DFT results

* Ca2AsCl in P3m1, Cu_Ca (6-fold site), (0001) biaxial strain ε_∥ = +1.5% (ordered-cell indexing), 1 of 18 sublattice sites: DFT-PBEsol (remark: doubtful) net spin magnetic moment per cell 1 Bohr magnetons
* Cu3In2GaSe6 in P-4m2, neutral In-on-Cu antisite (site 2 of 2), 24-atom cell, from the pure elements: DFT-PBEsol defect formation enthalpy ΔH_f 1.5 eV
* CuPt-type GaAs0.5Sb0.5(11-20) surface, film 8.5 angstroms in thickness: PET-OMAD-S (machine-learned potential) surface formation energy 0.5 J/m²
* CdSnPAs in R3m: PET-OMat-S (machine-learned potential) formation energy 0.0 eV atom⁻¹
* ordered ZrGe0.5Si0.5O4 in P-4m2, Sb_Zr, 1-in-4 replacement: HSE06@PBE theoretical max. energy gap near E_F 2.960 eV, theoretical E_gap (HOMO-LUMO) 1.864 eV, net spin magnetic moment per cell 1 Bohr magnetons, maximum spin magnetic moment on a single atom 0.181 Bohr magnetons
* GeS, neutral Ge vacancy in a sheet, 32-atom cell: DFT-PBE (remark: doubtful) ionization potential (IP) 5.2 eV
* NbSSe in R3m, free-standing 2D crystal, thickness of 4 layers: PBE+D3(BJ) energy of cleavage 0.6 J/m²
* Sn2ZrPtS4Se4, Sn_Se^× (next to 1 Pt and 2 Sn) in a sheet, supercell size: 36 atoms: DFT-HSE06 (remark: doubtful) ionization potential (IP) 6.1 eV
* PbZnSSe in P63mc, (10-10) surface, 3.4 Å film: DFT-r2SCAN ionization potential (IP) 5.4 eV
* Li2TaNbO6 in Amm2, neutral O vacancy (next to 2 Li and 1 Ta), 30-atom cell, from the pure elements: DFT-PBE defect formation enthalpy ΔH_f 5.4 eV
* GeSe2 in Fdd2, (100) surface, 6.9 Å film: HSE06@PBE theoretical bandgap energy 1.8 eV; vs expt.: bulk GeSe2 (amorphous, glass): optical gap = 2.24 eV (approximate)
* NiZnGa2(10-10) surface in P-3m1, film 10.0 angstroms in thickness: DFT-PBEsol mean nearest-neighbour distance 2.358 Å, slab thickness between the outermost nuclei 7.838 Å, smallest interatomic separation 2.299 Å
* HfZrO4 in P21/m, (010) surface, 7.1 Å film: DFT-r2SCAN ionization potential (IP) 6.1 eV
* LiGeSiN3 in Cm: optB88-vdW theoretical bandgap energy 3.5 eV
* FeCo3(001) surface in C2/c, film 4.0 angstroms in thickness: AM05 E_vac − E_F 4.8 eV
* Si4CGe3 in Amm2, V_Si^× (next to 1 C), supercell size: 32 atoms: GFN1-xTB (tight binding) DOS within ~0.4 eV of E_F 0.258 states/eV per atom
* wurtzite GeC(10-10) surface in P63mc, d_slab = 11.3 Å, hydrogen termination: PBE+D3(BJ) ionization potential (IP) 4.4 eV
* ordered Al0.25Ga0.75Sb in P-43m: DFT-PBE ΔH_mix relative to GaSb (F-43m) and AlSb (F-43m) 3.261 meV/atom
* ordered W0.75Mo0.25O3 in P4, V_W^× (site 2 of 3), supercell size: 32 atoms: DFT-PBEsol maximum spin magnetic moment on a single atom 0.335 Bohr magnetons
* CuPt-ordered GaAlAs2 in R3m: GLLB-SC theoretical bandgap energy 1.5 eV
* Mg2GaVP4 in I-4, neutral V-on-Mg antisite (site 1 of 2), 32-atom cell: r2SCAN+D3(BJ)-ATM net spin magnetic moment per cell 3 Bohr magnetons, maximum spin magnetic moment on a single atom 1.584 Bohr magnetons
* ordered W0.5Mo0.5O2 in P-6m2, Hf_W, 1-in-4 replacement: PBE0 theoretical E_gap (HOMO-LUMO) 0.000 eV
* Ga5AlN6 in R3, O_N (site 4 of 4), 16.7% O substitution: WC theoretical max. energy gap near E_F 1.437 eV, theoretical E_gap (HOMO-LUMO) 0.000 eV
* SrPbCl4, film with its surfaces parallel to the (11-20) planes, thickness ≈ 8 Å, indexed as {110} in the underlying cubic cell: PBE0@PBE theoretical smallest valence-to-conduction band gap at the same k-point 5.545 eV
* CeCu2SiGe in I4mm: DFT-r2SCAN maximum spin magnetic moment on a single atom 0.831 Bohr magnetons
* Ti4Co7Ge6 in Im-3m, Ge_Co^× (6-fold site), supercell size: 34 atoms: DFT-PBEsol average outward relaxation of the first-neighbor shell around the defect 0.103 Å, largest atomic shift in the host crystal 0.103 Å
* V2H in I41/amd, Ni_V, 6.25% Ni substitution: DFT-PBEsol DOS within ~0.4 eV of E_F 0.663 states/eV per atom
* InGaAlAs3(010) surface in Cm, film 8.2 angstroms in thickness: DFT-PBEsol electron affinity χ 4.1 eV
* AuAg(10-11) surface in R-3m, film 7.5 angstroms in thickness: DFT-PBE surface formation energy 0.9 J/m²
* ordered Cd0.5Zn0.5Te in R3m: DFT-r2SCAN lattice parameter a 4.470 Å, unit-cell parameter c 22.08 Å
* Au, film with its surfaces parallel to the (001) planes, ≈10-Å-thick layer: DFT-PBE DOS within ~0.2 eV of E_F 0.313 states/eV per atom
* ordered K0.4Na0.6Cl in I4/mmm: DFT-r2SCAN theoretical smallest valence-to-conduction band gap at the same k-point 5.639 eV